Formula  Space group  Method  Result
MgIn4Bi2  Cmmm  DFT-HSE06  calculated band gap with spin-orbit coupling 0.00 eV
Ba4BiSbO8  Cmmm  DFT-r2SCAN  r2SCAN gap without the coupling 2.12 eV
LaMgCoAl2  P4/mmm  DFT-r2SCAN  permittivity at 633 nm (ε1) 11; permittivity at 633 nm (ε2) 19
Ca4Ag3Si  R-3m  DFT-r2SCAN  elastic constant (C11) 81.4 GPa; elastic constant (C12) 28.3 GPa; elastic constant (C13) 22.6 GPa; elastic constant (C33) 80.5 GPa; elastic constant (C44) 21.5 GPa; elastic constant (C14) -5.1 GPa
Fe4Ir2InSi  P-4m2  DFT-r2SCAN  states at Fermi level with spin-orbit coupling 0.59 per eV per atom
CsNaPbCl6  P312  r2SCAN+rVV10 shifted to the HSE06 gap  refractive index at long wavelengths 1.70; electronic permittivity 2.90; refractive index at 589 nm 1.76; birefringence at long wavelengths 0.003; birefringence at 589 nm 0.010; Abbe number 13
NbRuIrPt  Pmmm  DFT-r2SCAN  mean Bader charge (Nb) 1.59 e; mean Bader charge (Ru) -0.13 e; mean Bader charge (Ir) -0.66 e; mean Bader charge (Pt) -0.80 e
Fe4CoRh3  P4/mmm  DFT-r2SCAN  plasma frequency 5.27 eV; rms Fermi velocity 4.08 ×10⁵ m/s; resistivity times mean free path 10.5 ×10⁻¹⁶ Ω m²; lowest plasma frequency 5.10 eV; highest plasma frequency 5.36 eV; resistivity times mean free path along best axis 9.63 ×10⁻¹⁶ Ω m²
Ti5Ge2Sb2  Cmce  DFT-r2SCAN  interband ε2 (3 eV) 15; interband ε2 (5 eV) 11
Pd8AuP2  C2/m  DFT-r2SCAN  states at Fermi level with spin-orbit coupling 0.44 per eV per atom
MnNiPdAu  I-4m2  DFT-r2SCAN  field gradient Vzz (Mn) -0.58 ×10²¹ V/m²; field gradient's asymmetry (Mn) 0.00; quadrupole coupling size (Mn) 4.61 MHz; highest NQR line (Mn) 1.38 MHz; field gradient Vzz (Ni) 2.33 ×10²¹ V/m²; field gradient's asymmetry (Ni) 0.00
C13H16N2O2  Cc  r2SCAN+rVV10  electron density of states mass 5.1 m_e; effective density of conduction states at 300 K 2.9e+20 per cm³; distance to the next conduction band 0.00 eV; hole mass 30 m_e; hole density of states mass 16 m_e; effective density of valence states at 300 K 1.5e+21 per cm³